Compound; Case; Theory; Smallest bonded O–W distance [Å]; Length of the longest oxygen–tungsten bond [Å]
clean m-WO₃(001); "surface O atom (bonded to 2 W; 2.2 Å below the surface's top heavy atom; one of 8 alike)"; r2SCAN+rVV10; 1.90; 1.91